{"formula": "Ni4GaSb3", "sg": "Pmm2, no. 25", "xc": "DFT-r2SCAN", "density [g/cm³]": 8.54, "energy above competing phases [meV/atom]": 33, "cohesive energy [eV/atom]": 3.89, "states at Fermi level [per eV per atom]": 0.54}
{"formula": "Sn4B2O11", "sg": "P2/c", "xc": "DFT-r2SCAN", "density [g/cm³]": 5.73, "energy above competing phases [meV/atom]": 68, "cohesive energy [eV/atom]": 5.33}
{"formula": "TiCoSi", "sg": "Pnma", "xc": "DFT-r2SCAN", "density [g/cm³]": 5.80, "energy above competing phases [meV/atom]": -39, "cohesive energy [eV/atom]": 5.46, "states at Fermi level [per eV per atom]": 0.45}
{"formula": "FeSbSe", "sg": "P21/c, no. 14", "expt.": "density 7.65 g/cm³ (arsenopyrite type, 298 K, X-ray density)", "xc": "r²SCAN+rVV10", "density [g/cm³]": 7.99, "energy above competing phases [meV/atom]": 81, "cohesive energy [eV/atom]": 3.65}
{"formula": "Ba4Au2Br", "sg": "R-3m, no. 166", "xc": "r²SCAN+rVV10", "density [g/cm³]": 5.74, "energy above competing phases [meV/atom]": 24, "cohesive energy [eV/atom]": 3.55, "states at Fermi level [per eV per atom]": 0.74}
{"formula": "KTb3Cu8Si8", "sg": "P4/mmm, no. 123", "xc": "DFT-r2SCAN", "density [g/cm³]": 6.49, "energy above competing phases [meV/atom]": 56, "states at Fermi level [per eV per atom]": 0.30}
{"formula": "ScHf3Pt4Ge4", "sg": "P-43m, no. 215", "xc": "DFT-r2SCAN", "density [g/cm³]": 11.82, "energy above competing phases [meV/atom]": 31, "cohesive energy [eV/atom]": 6.17, "states at Fermi level [per eV per atom]": 0.40}
{"formula": "double perovskite Sm2NiMnO6", "xc": "r²SCAN+U", "density [g/cm³]": 7.55, "energy above competing phases [meV/atom]": -49}
{"formula": "BaSc35As25S10", "sg": "Pmm2", "xc": "DFT-r2SCAN", "density [g/cm³]": 4.51, "energy above competing phases [meV/atom]": 29}
{"formula": "ZnGa2GeAs4", "sg": "I-4, no. 82", "xc": "DFT-r2SCAN", "density [g/cm³]": 5.29, "energy above competing phases [meV/atom]": 8, "cohesive energy [eV/atom]": 3.15}
{"formula": "SrLa3AlN3", "sg": "I4mm, no. 107", "xc": "DFT-r2SCAN", "density [g/cm³]": 5.60, "cohesive energy [eV/atom]": 5.11, "states at Fermi level [per eV per atom]": 0.287}
{"formula": "HgWSe2", "sg": "P63/mmc", "xc": "r²SCAN+rVV10", "density [g/cm³]": 9.98, "cohesive energy [eV/atom]": 4.07}
{"formula": "barium hexathiohypodiphosphate", "sg": "P21/c, no. 14", "xc": "r²SCAN+rVV10", "density [g/cm³]": 3.44, "energy above competing phases [meV/atom]": -64, "cohesive energy [eV/atom]": 4.40}
{"formula": "Sr4ScAlO6Cl2", "sg": "Pmma, no. 51", "xc": "r²SCAN+rVV10", "density [g/cm³]": 4.47, "energy above competing phases [meV/atom]": -8, "cohesive energy [eV/atom]": 5.84}
{"formula": "TlY2BiO7", "sg": "P-1", "xc": "DFT-r2SCAN", "density [g/cm³]": 7.65, "energy above competing phases [meV/atom]": 5, "cohesive energy [eV/atom]": 5.23}
{"formula": "In2AsP", "sg": "Pna21", "xc": "DFT-r2SCAN", "density [g/cm³]": 5.15, "energy above competing phases [meV/atom]": 8, "cohesive energy [eV/atom]": 3.14}
{"formula": "Cs3Mo2O8", "sg": "C2/m, no. 12", "xc": "r²SCAN+U", "density [g/cm³]": 4.30, "energy above competing phases [meV/atom]": 72}
{"formula": "Ni2PtAl3", "sg": "P-3m1, no. 164", "xc": "DFT-r2SCAN", "density [g/cm³]": 8.58, "energy above competing phases [meV/atom]": 33, "cohesive energy [eV/atom]": 5.08, "states at Fermi level [per eV per atom]": 0.40}
{"formula": "BeAl14SiC12", "sg": "Cm, no. 8", "xc": "SCAN", "density [g/cm³]": 3.00}
{"formula": "BaSc15S16", "sg": "R-3m, no. 166", "case": "non-spin-polarized", "xc": "DFT-r2SCAN", "density [g/cm³]": 3.75, "cohesive energy [eV/atom]": 5.54, "states at Fermi level [per eV per atom]": 0.525}
{"formula": "LaAl3C3", "sg": "Pnma", "xc": "DFT-r2SCAN", "density [g/cm³]": 4.51, "energy above competing phases [meV/atom]": 39, "cohesive energy [eV/atom]": 5.63}
{"formula": "BiMg2AlMo6O24", "sg": "R3, no. 146", "xc": "DFT-r2SCAN", "density [g/cm³]": 3.53, "energy above competing phases [meV/atom]": 42, "cohesive energy [eV/atom]": 5.45}
{"formula": "Nb2CCl2 MXene", "sg": "P-3m1, no. 164", "xc": "r²SCAN+rVV10", "density [g/cm³]": 5.24, "energy above competing phases [meV/atom]": -20, "cohesive energy [eV/atom]": 6.03, "states at Fermi level [per eV per atom]": 0.31}
{"formula": "β-lithium orthovanadate", "xc": "DFT-r2SCAN", "density [g/cm³]": 2.69, "energy above competing phases [meV/atom]": -154, "cohesive energy [eV/atom]": 5.15}
{"formula": "Li6Ca3MgP2N8", "sg": "P1, no. 1", "xc": "DFT-r2SCAN", "density [g/cm³]": 2.69, "energy above competing phases [meV/atom]": 18, "cohesive energy [eV/atom]": 4.14}
{"formula": "CsRh8Be2Al4Te2", "sg": "P4/mmm, no. 123", "xc": "DFT-r2SCAN", "density [g/cm³]": 7.73, "energy above competing phases [meV/atom]": 21, "cohesive energy [eV/atom]": 5.04, "states at Fermi level [per eV per atom]": 0.25}
{"formula": "TiGa2Al2", "sg": "I4/mmm, no. 139", "xc": "DFT-r2SCAN", "density [g/cm³]": 4.97, "energy above competing phases [meV/atom]": 35, "cohesive energy [eV/atom]": 3.83, "states at Fermi level [per eV per atom]": 0.54}
{"formula": "BaCa2P2", "sg": "P-3m1, no. 164", "xc": "LAK", "density [g/cm³]": 2.97, "energy above competing phases [meV/atom]": -52}
{"formula": "ordered Ba0.5Sr0.5Hf0.25Zr0.75O3", "sg": "P21, no. 4", "xc": "DFT-r2SCAN", "density [g/cm³]": 6.34, "energy above competing phases [meV/atom]": 11, "cohesive energy [eV/atom]": 6.86}
{"formula": "Mn2GaN", "sg": "P63/mmc, no. 194", "xc": "SCAN", "density [g/cm³]": 6.87, "states at Fermi level [per eV per atom]": 0.42}
{"formula": "Ta2Ir8Si", "sg": "P4/mmm, no. 123", "xc": "DFT-r2SCAN", "density [g/cm³]": 19.63, "cohesive energy [eV/atom]": 7.74, "states at Fermi level [per eV per atom]": 0.511}
{"formula": "Sr2Ru2Al2B", "sg": "I4/mmm, no. 139", "xc": "DFT-r2SCAN", "density [g/cm³]": 4.74, "cohesive energy [eV/atom]": 4.66, "states at Fermi level [per eV per atom]": 0.459}